Calculated properties

Formula, Space group, Case, experiment, Method, Remark, Electron affinity [eV]
Ba2Zn2O2SeTe, P3m1, "(11-20) surface, 8.4 Å film", -, DFT (PBEsol), -, 2.1
Be2MgS3(010) surface, No. 9, film thickness 10.9 Å, -, LAK, -, 2.3
NiSrH6(11-20) surface, No. 166, film thickness 7.0 Å, -, DFT (r2SCAN), -, 3.5
GaP, P42/mnm, "(001) surface, 5.8 Å film", GaP (F-43m): electron affinity 4 eV (300 K), SCAN+rVV10, -, 4.8
beta-cuprous iodide, No. 164, "atomically thin sheet, number of layers: 2", CuI (F-43m): electron affinity 2.1 eV, r2SCAN+D3(BJ), -, 2.5
Sb6Se2Te7, No. 8, "atomically thin sheet, 1L", -, rVV10, doubtful, 4.5
MgZn3S4, Cm, "(010) surface, 7.7 Å film", -, HISS, -, 2.9
In2GaAl2As5, C2, "(100) surface, 13.9 Å film", -, optB88-vdW, -, 3.6
IrCs2ClBr5(100) surface, No. 107, film thickness 3.7 Å, -, DFT (r2SCAN), -, 5.8
HgCd2Se2Te(010) surface, No. 8, film thickness 4.4 Å, -, SG4, -, 3.6
Mo2SSe2Te, -, "P substituting for Se (P_Se) (site 2 of 2) in a sheet, 1 in every 12 substituted", -, r2SCAN+D3(BJ)-ATM, doubtful, 4.6
Ga2InN2As(100) surface, No. 44, film thickness 3.4 Å, -, hybrid DFT (HSE06), -, 3.6
Sb2SSe2, No. 160, "atomically thin sheet, number of layers: 3", -, rVV10, doubtful, 6.0
SrP2, P21/c, "(001) surface, 8.9 Å film", -, vdW-DF3-opt2, "doubtful: the cells may differ in a second way, such as a distortion that only some of them made, so their differences needn't come from the stated change", 3.4
BiRhBaO6(11-20) surface, No. 149, film thickness 8.1 Å, -, DFT (LDA), -, 6.0
Ti3Ca2O8(110) surface, No. 12, film thickness 5.2 Å, -, r2SCAN+D3(BJ), -, 3.6
AgScTe2(001) surface, No. 113, film thickness 9.1 Å, -, r2SCAN+D3(BJ), -, 4.1
AlWO4(110) surface, No. 12, film thickness 14.5 Å, -, hybrid DFT (HSE06), -, 4.1
HgF2, Fm-3m, "(110) surface, 3.9 Å film", -, r2SCAN+SOC, -, 5.9
SnMgSi2O6, -, atomically thin sheet, -, hybrid DFT (HSE06), doubtful, 0.7
Cd3Mg2S3Te2(11-20) surface, No. 160, film thickness 4.3 Å, -, hybrid DFT (HSE06), -, 3.2
AlCl3 (aluminum trichloride), -, "Pb substituting for Al (Pb_Al) in a sheet, 1 in every 8 substituted", -, mBEEF, -, 7.0
Pb6S5Te, C2/m, "(010) surface, 12.8 Å film", -, DFT (PBEsol), -, 3.6
Ti2PbO5(100) surface, No. 59, film thickness 5.6 Å, -, HSE12s, -, 2.0
Ca2NH, R-3m, "(11-20) surface, 3.5 Å film", -, hybrid DFT (HSE06), -, 1.0
LiRbSe(100) surface, No. 129, film thickness 11.4 Å, -, DFT (LDA), -, 2.3
Sn5SSe4(100) surface, No. 139, film thickness 4.2 Å, -, DFT (PBEsol), -, 3.7
KNbO3, R-3, "(10-11) surface, 9.1 Å film", -, MS2, -, 1.7
Ge2Si3, C2/c, "(100) surface, 8.7 Å film, hydrogen-capped", -, DFT (PBEsol), -, 3.5
Mg4SeTe3, R3m, "(11-20) surface, 6.7 Å film", -, DFT (PBEsol), -, 3.4
BiScSr2O6(11-20) surface, No. 148, film thickness 11.6 Å, -, SCAN+rVV10, -, 4.5
Sn2ZrHfS8(100) surface, No. 119, film thickness 12.5 Å, -, DFT (PBEsol), -, 5.6